SiGe (F-43m) with Sb replacing 3.12% of the Si atoms (7.3×10²⁰ cm⁻³), neutral dopants arranged periodically in an ordered alloy, fixed undoped r2SCAN cell, without spin-orbit interaction by LAK on r2SCAN geometries (remark: not checked against measurements) -> number of delocalised electrons contributed per dopant 1
As-doped 4H-SiC (P6₃mc, 1.3×10²¹ cm⁻³, 2.78% of C sites substituted), neutral dopant in a periodic supercell, hexagonal site with 4 Si neighbors, undoped r2SCAN lattice parameters, 3m site symmetry, without SOC by TASK on r2SCAN geometries (remark: not checked against measurements; another form is close in energy, and other methods may prefer it) -> number of delocalised electrons contributed per dopant 1
Si-doped In2O3 (Ia-3, 6.25% of In sites substituted, 1.9×10²¹ cm⁻³), r2SCAN cell dimensions of the dopant-free crystal, periodic neutral dopants on 6-coordinate sites with O ligands, local point group -3, spin-orbit effects excluded by LAK on r2SCAN geometries (remark: not checked against measurements; another form is close in energy, and other methods may prefer it) -> number of delocalised electrons contributed per dopant 1
F-43m 3C-SiC with 0.926% P occupancy of the Si site (4.5×10²⁰ cm⁻³), regularly spaced neutral dopants, constrained to the pristine r2SCAN cell, no SO coupling by TASK on r2SCAN geometries (remark: not checked against measurements) -> number of delocalised electrons contributed per dopant 1
ZnO (P63mc) with Ge on 1.39% of the Zn sites (5.9×10²⁰ cm⁻³), periodic array of neutral dopants, at the undoped r2SCAN lattice, no spin-orbit coupling by LAK on r2SCAN geometries (remark: not checked against measurements) -> number of delocalised electrons contributed per dopant 2
0.781 at.% Bi-substituted Ge (Fd-3m, impurity density 3.4×10²⁰ cm⁻³), non-SOC calculation, ordered array of neutral impurities, host at its undoped r2SCAN lattice constants, conduction band edge defined at L by r²SCAN (remark: not checked against measurements) -> number of delocalised electrons contributed per dopant 1
InGaZnO4 (space group R3m) doped with 3.1×10²¹ cm⁻³ Nb on 25% of the Ga sites, layered Ga/Zn ordering, periodically repeated neutral impurities of Cs symmetry, r2SCAN lattice of the pure host crystal, spin-orbit coupling not included by LAK on r2SCAN geometries (remark: not checked against measurements; another form is close in energy, and other methods may prefer it; one dopant per cell can't show mixed charge states; dopant states pin the Fermi level, so the carrier count is an estimate) -> number of delocalised electrons contributed per dopant 0.72
4H-SiC (P63mc) doped with 3.8×10²⁰ cm⁻³ N (0.781% of the C sublattice), neutral dopant in a periodic supercell, hexagonal site with 4 Si neighbors, undoped r2SCAN lattice parameters, 3m site symmetry, without SOC by TASK on r2SCAN geometries (remark: not checked against measurements; another form is close in energy, and other methods may prefer it) -> number of delocalised electrons contributed per dopant 1
ZnO in the P63mc structure containing 5.9×10²⁰ hafnium impurities per cubic centimeter on 1.39% of the zinc lattice positions, regularly spaced neutral dopants, constrained to the pristine r2SCAN cell, no SO coupling by TASK on r2SCAN geometries (remark: not checked against measurements) -> number of delocalised electrons contributed per dopant 2
Cl-doped SnO2 (P42/mnm, 1.04% of O sites substituted, 5.7×10²⁰ cm⁻³), periodic dopants (q = 0, site sym. mm2), undoped r2SCAN cell, w/o SOC by TASK on r2SCAN geometries (remark: not checked against measurements; another form is close in energy, and other methods may prefer it) -> number of delocalised electrons contributed per dopant 1
β-Ga2O3:F (C2/m, [F] = 6.3×10²⁰ cm⁻³, on 1.11% of O sites), periodic neutral impurity centers of Cs symmetry, first shell of 3 Ga with 1 in tetrahedral coordination, pristine r2SCAN lattice vectors, non-SOC calculation by r²SCAN (remark: not checked against measurements; another form is close in energy, and other methods may prefer it) -> number of delocalised electrons contributed per dopant 1
InGaZnO4 (space group R3m) doped with 3.1×10²¹ cm⁻³ Ce on 25% of the Ga sites, crystal with separate Ga and Zn layers, neutral dopants in a periodic supercell, undoped r2SCAN lattice parameters, without SOC by TASK on r2SCAN geometries (remark: not checked against measurements; one dopant per cell can't show mixed charge states; dopant states pin the Fermi level, so the carrier count is an estimate) -> number of delocalised electrons contributed per dopant 0.14
F-43m 3C-SiC with N impurities filling 3.7% of the C sites (N_N = 1.8×10²¹ cm⁻³), regularly spaced neutral dopants, constrained to the pristine r2SCAN cell, no SO coupling by r²SCAN (remark: not checked against measurements) -> number of delocalised electrons contributed per dopant 1
heavily phosphorus-doped Si3Ge (P-4m2, doping concentration 1.9 × 10²⁰ cm⁻³, 1.56% of the Ge sublattice), neutral dopants arranged periodically in an ordered alloy, fixed undoped r2SCAN cell, without spin-orbit interaction by TASK on r2SCAN geometries (remark: not checked against measurements) -> number of delocalised electrons contributed per dopant 1
β-Ga2O3:Sn (C2/m, [Sn] = 9.5×10²⁰ cm⁻³, on 2.5% of Ga sites), ordered array of neutral impurities, 6 nearest-neighbor O, pure host's r2SCAN lattice, spin-orbit coupling neglected by TASK on r2SCAN geometries (remark: not checked against measurements) -> number of delocalised electrons contributed per dopant 1
1.85 at.% As-substituted Si (Fd-3m, impurity density 9.2×10²⁰ cm⁻³), regularly spaced neutral dopants, constrained to the pristine r2SCAN cell, no SO coupling by r²SCAN (remark: not checked against measurements) -> number of delocalised electrons contributed per dopant 1